According to r2SCAN molecular dynamics, the recoil ejection of SiCl from the surface of (111)-oriented Si slab with each top Si atom singly terminated by Cl (kick along the outward normal to the group SiCl as a whole, which has 3 Si-Si bonds to the surface and whose Si lies 2.06 Å below the highest atom, 1.15 nm² cell at 0 K, one trajectory after a recoil of 8.435 eV) has a force pulling the SiCl back (at 140.08 fs) of 0.35 eV/Å.
At the optB88-vdW//r2SCAN+rVV10 level, the reaction [C2H5O]* + MoF6 → F* + [C2H5O]MoF5 at a full inhibitor layer of ethanol (bound by EtOH + OH* → C2H5O* + H2O; 5.4 per nm²) on a-Al$_{2}$O$_{3}$ (7.2 OH/nm²) (1.11 nm² cell) (remark: not checked against measurements; a higher saddle may lie on the way; from a constrained structure, not a true saddle; one patch of a glass that a learned potential made; the slab has a lower form) shows a transition-state energy (relative to the separated reactants) of -0.49 eV and an activation barrier (from the adsorbed state) of 0.12 eV.